## gas-phase reaction Ni(acac)2 + H2 → NiH(acac) + Hacac, acac: acetylacetonato
r2SCAN-D4//PBE0-D3(BJ) results
remark: not checked against measurements; the saddle lies below the separated products; a ground state's spin is unsure; the program warned about an electronic state; the products need a change of spin; oxidative addition wasn't searched
ΔH^‡ at 298 K for one step, referenced to isolated reactants: 119.7 kJ/mol

## the reaction RhH(PF3)4(g) + 2 O2(g) → Rh(s) + 4 POF3(g) + 1/2 H2(g)
r2SCAN+rVV10//rev-vdW-DF2 results
remark: this method missed its lab check, putting depositions too far uphill
E$_{elec}$(products) − E$_{elec}$(reactants): -9.73 eV
free energy change of the reaction at 200 °C, 1 bar of each gas: -10.49 eV
free energy change of the reaction at 300 °C, 1 bar of each gas: -10.64 eV
free energy change of the reaction at 400 °C, 1 bar of each gas: -10.78 eV